Calculated properties

Within r2SCAN+rVV10 on rescaled rev-vdW-DF2 geometries, As substituting for one Si atom in the outermost atomic layer of Si-terminated NbSi2(10-12) (remark: the same calculation in rev-vdW-DF2 missed its lab check on pure metals) is found to have an As-on-Si defect formation energy E_f (chemical potentials: gas-phase AsH3 − 3/2 H2 for As, elemental solid for Si) of -1.59 eV and a ΔE_seg (this site minus the equivalent site at 4.1 Å depth) of -1.18 eV.
the reaction SiHCl* → SiCl* + H* on W(110) was studied in harmonic transition-state theory on RPBE//rev-vdW-DF2, where its lg(k_fwd/s⁻¹) at 200 °C equals 13.0, its lg(k_fwd/s⁻¹) at 300 °C equals 13.0, its lg(k_fwd/s⁻¹) at 400 °C equals 13.0 and its lg(k_rev/s⁻¹) at 300 °C, site-normalised, unit coverages equals 8.9.
Within RPBE ΔSCF on r2SCAN+rVV10 geometries, an F atom (in F5Mo; bonded to Mo, and to Ti of the surface; one of 4 alike) of the adsorbed product of the step MoF6 → MoF5* + F* on clean TiN(100) surface (surface coverage 0.86 nm⁻²) (remark: its lab check passed, but had no case like this; the program warned about the relaxation's electronic state; may be in another magnetic state; the product may have lower forms) is found to have a F 1s binding energy (referenced to the Fermi level, calibrated to one measured line) of 684.29 eV.
An O atom (bonded to C, and to Al of the surface; accepting an H bond from O) of intact adsorbed acetylacetone (enol) on adsorbate-free Al (111) facet (surface coverage 0.91 nm⁻²) was studied in PBEsol ΔSCF on r2SCAN+rVV10 geometries (remark: its lab check passed, but had no case like this), where its O 1s binding energy (referenced to the Fermi level, calibrated to one measured line) equals 531.57 eV.